Computed values

crystal  symmetry  theory  remark  net magnetization [μB/atom]
GePdSe  Pca2₁, #29  r2SCAN+rVV10  -  0.00
InSe  Pnnm, #58  r2SCAN+rVV10  -  0.00
ferroelectric RDP (H₂O₄PRb)  -  r²SCAN  -  0.00
RbCuAu2  P6/mmm  r2SCAN+rVV10  -  0.00
Br₃GeRb  R3m, #160  r2SCAN+rVV10  -  0.00
Rb4Sb2O5  P21/m  r2SCAN+rVV10  -  0.00
Zr5SiBi3  P63/mcm  r2SCAN+rVV10  -  0.00
B₂DyIr₃  P6/mmm, #191  r²SCAN  4f moments left out  0.00
AsNaS₂  P2₁, #4  r²SCAN  -  0.00
Pd4Be3  P4/mmm  r²SCAN  -  0.00
Al₂Y  P6₃/mmc, #194  r²SCAN  -  0.00
Ge₂LuRh₂  I4/mmm, #139  r²SCAN  -  0.00